{"formula": "hexagonal La2O3", "sg": "P-3m1", "case": "Y_La–Hf_La complex, charge 0, spin 1/2, about C1 symmetry, nucleus: La with 7 O at 2.37 to 3.11 Å, 3.62 Å from the atom with the most spin", "xc": "DD-PBE0 on HSE06 geometries", "remark": "the isotropic part lacks core polarization", "isotropic ¹³⁹La hyperfine coupling a [MHz]": 51.2, "axial ¹³⁹La hyperfine coupling b (A∥ = a + 2b) [MHz]": 7.93}